Calculated properties

When SrBiRuO6 (space group P-31c) is calculated with r²SCAN, the average QTAIM charge of Sr is 1.71 e, the average QTAIM charge of Bi is 2.52 e, the average QTAIM charge of Ru is 2.16 e and the average QTAIM charge of O is -1.06 e.